First-principles data

Crystal	Space group	Case	Functional	Remark	Result
reactant complex of the gas-phase reaction Si(CH3)3(N(CH3)2) + SiF(OH)(OSiH3)2 → Si(CH3)3(OSiF(OSiH3)2) + HN(CH3)2	-	singlet; second reactant: a molecular model of a silanol beside a fluoride; surface modeled: silica	r²SCAN-D4//ωB97X-D3(BJ)	not checked against measurements	enthalpy at 298 K with respect to the infinitely separated reactants -53.9 kJ mol⁻¹
gaseous CaH2	-	name: calcium dihydride	ωB97X-D3(BJ)	-	zero-point energy 0.169 eV
4H-SiC	P63mc	interstitial F, with the pure elements as reservoirs	HSE06	a lower state may be missing; not checked against measurements	formation energy (EF = Eg/2) 1.14 eV; ground-state defect charge for EF − EV = Eg/2 -1 e; formation energy in the +1 charge state with the Fermi level at the valence band maximum 0.80 eV; formation energy in the -1 charge state with the Fermi level at the valence band maximum 2.70 eV
clean silicon(001)-2×1 with its top two layers of germanium	-	reaction AsH3(g) → AsH2* + H* (dissociative adsorption) at the two atoms of one dimer (bare Ge and bare Ge), 2.36 nm² cell	transition-state theory on r²SCAN+rVV10	this method missed its lab check on barriers	log10 of the surface reaction rate constant in s⁻¹, starting from the adsorbed state, at 800 °C 9.0; log10 of the surface reaction rate constant in s⁻¹, starting from the adsorbed state, at 1000 °C 9.6
the gas-phase dissociation SbCl2(SMe) → SbCl(SMe) + Cl	-	-	PBE0-D3(BJ)//ωB97X-D3(BJ)	not checked against measurements	bond dissociation energy (BDE) at 0 K 3.38 eV
InGaZnO4	P2/m	Sn on In's site next to a vacancy of Zn, Ga and Zn ordered in rows, charge 0, spin 1/2, on the In site with 6 O at a mean 2.19 Å, about C1 symmetry, nucleus: Ga with 4 O at 1.82 to 1.89 Å, 2.41 Å from the atom with the most spin	HSE06	this charge is never the stable one	⁶⁹Ga quadrupolar coupling constant CQ -19.4 MHz; η_EFG 0.66; N↑ − N↓ in the atom's Voronoi cell -0.005 electrons; integrated s spin density inside the atomic PAW sphere -0.003 electrons; p-orbital spin population in the atom's PAW sphere -0.005 electrons; d-orbital spin population in the atom's PAW sphere 0.002 electrons
the Ni adatom on Al/Ni-terminated D513 Ni2Al3(01-11)	-	ideal cut, lowest-energy termination	PBEsol	the same calculation in r2SCAN missed its lab check on pure metals' adatoms; a lower form of the defect may exist; this ideal face wouldn't be stable in equilibrium	Em∥, migration barrier in the [100] direction 1.13 eV; effective diffusion barrier along [100], formation energy plus migration barrier, stoichiometric crystal at 300 °C 2.51 eV; migration energy Em for motion across [100] 1.86 eV; total activation energy of diffusion (E_form + E_mig), direction perpendicular to [100], stoichiometric crystal at 300 °C 3.24 eV
amorphous In-Ga oxide (In:Ga = 1:2)	-	O atom (bonded to 1 In and 2 Ga; 3.99 Å from the defect) at interstitial H (charge -1; as H on metal; nearest metals Ga at 1.5 Å, Ga at 2.1 Å, In at 2.8 Å, Ga at 2.8 Å and In at 2.9 Å)	r²SCAN	such values missed their lab check; a learned potential made the glass; usually not the lowest form at this charge	C_Q (e²qQ/h) of ¹⁷O -3.42 MHz; quadrupolar asymmetry 0.69
gas-phase reaction SeHCl → Se + HCl	-	-	ωB97M-V//PBE0-D3(BJ)	not checked against measurements	ΔrH(298 K) 128.0 kJ mol⁻¹; Gibbs energy change on reaction at 298 K and 1 bar 98 kJ mol⁻¹; Gibbs energy change on reaction at 500 K and 1 bar 78 kJ mol⁻¹; Gibbs energy change on reaction at 700 K and 1 bar 57 kJ mol⁻¹
fragmentation of gas-phase P(OH)3⁺ to OH⁺ and neutral P(OH)2	-	-	ωB97M-V//ωB97X-D3(BJ)	not checked against measurements	energy of dissociation at 0 K 8.60 eV
silicon-doped rocksalt Al0.75Sc0.25N, dopant site fraction 6.25%, compensating cation-vacancy site fraction 2.08%	-	stress-free, one quasi-random Al32Sc12Si3N48 cell	PBEsol	the same calculation in r2SCAN+rVV10 missed its lab check	ΔE vs. wurtzite (B4) 95.3 meV per formula unit
Ce-substituted Hf0.5Zr0.5O2 (monoclinic, P21/c) with a Ce cation fraction of 3.12%	-	stress-free, one quasi-random Zr16Hf15CeO64 cell	LDA	-	mean static dielectric constant at fixed strain 18.9; ε_min^S (static, smallest principal value) 15.6; ε2^S (static, ε1^S ≤ ε2^S ≤ ε3^S, principal values) 19.6; highest principal static k value at fixed strain 21.6
clean Cu(100)	-	reaction H2 → H* + H*, 1.01 nm² cell	optB88-vdW//r²SCAN+rVV10	not checked against measurements	energy of the adsorbed products relative to the separated reactants -0.18 eV
MoH2(a) → MoH(a) + H(a) on the Mo(321) facet	-	-	harmonic transition-state theory on r²SCAN+rVV10//rev-vdW-DF2	the same calculation in rev-vdW-DF2 missed its lab check on barriers	log10 of the rate constant of the forward reaction in s⁻¹ at 200 °C 11.1; log10 of the rate constant of the forward reaction in s⁻¹ at 300 °C 11.5; log10 of the rate constant of the forward reaction in s⁻¹ at 400 °C 11.8; log₁₀(k_−1/s⁻¹), reverse step, per site with θ = 1 for each reacting adsorbate, T = 300 °C 10.0
cubic Ta	Im-3m	substitutional Ca on the Ta site at the maximum of the generalized stacking fault energy (GSFE) curve for 1/2[1-11] slip on the (110) plane	PBEsol on r²SCAN geometries	not checked against measurements	segregation energy at the site closest to the fault plane (negative = bound) -0.567 eV
the gas-phase dissociation TaCl5 → TaCl4 + Cl	-	-	PBE0-D3(BJ)//ωB97X-D3(BJ)	not checked against measurements	bond dissociation energy (BDE) at 0 K 3.63 eV
gas-phase reaction Ge(NH2)2 → Ge(NH2) + NH2	-	-	PBE0-D3(BJ)	not checked against measurements	BDE at 298 K 345.5 kJ mol⁻¹; ΔS_rxn at 298 K and 1 bar 152 J/(mol K)
the gas-phase dissociative electron attachment e⁻ + Hf(NMe2)2(OH)2 → Hf(NMe2)(OH)2 + NMe2⁻	-	-	B2GP-PLYP-D3(BJ)//ωB97X-D3(BJ)	not checked against measurements	thermochemical threshold at 0 K 3.57 eV
Ti + La system (two neutral atoms in free space)	-	lowest electronic state found, classical scattering by the repulsive part of the potential, Ti striking La at rest, by laboratory energy	scalar-relativistic r²SCAN	not checked against measurements	nuclear stopping cross-section εn at an incident energy of 134 eV 229 eV Å²; nuclear stopping cross-section εn at an incident energy of 403 eV 428 eV Å²; nuclear stopping cross-section εn at an incident energy of 1345 eV 750 eV Å²; nuclear stopping cross-section εn at an incident energy of 4034 eV 1170 eV Å²
initially bare C-type (bixbyite) Y2O3(111) after HCl adsorption to a surface coverage of 9.3 per square nanometer	-	removal of one surface atom as YCl3(g), 1.94 nm² cell	RPBE//r²SCAN+rVV10	not checked against measurements; a rebuilt layer, which a real surface needn't reach; an upper bound	E_removal (easiest site found, any ligands from the surface) 1.44 eV
surface step AlH2(N(CH3)3)* → AlH(N(CH3)3)* + H* on the Al/Ir-terminated IrAl(110) surface	-	-	optB88-vdW//rev-vdW-DF2	the same calculation in rev-vdW-DF2 missed its lab check; a bond is so stretched that an adsorbate may be little more than its pieces	activation energy from the adsorbed reactant 0.23 eV
gas-phase Rh(CH2CHCH2)(CO)2···AlCl3 adduct formed prior to ligand exchange to RhCl(CO)2 and Al(CH2CHCH2)Cl2	-	singlet	ωB97M-V//ωB97X-D3(BJ)	not checked against measurements	enthalpy at 298 K with respect to the infinitely separated reactants -107.2 kJ mol⁻¹
Na_W defect in a free-standing 2H-WS2 monolayer	-	-	r²SCAN+rVV10	not checked against measurements	neutral formation energy from bcc Na and bcc W 5.03 eV
amorphous ternary oxide containing indium and gallium in a mole ratio of 2 to 1	-	Ga atom (bonded to 5 O at 1.86 to 2.27 Å), defect-free, quenched sample 2	r²SCAN with semicore states	such values missed their lab check; a learned potential made the glass	C_Q(⁷¹Ga) -17.2 MHz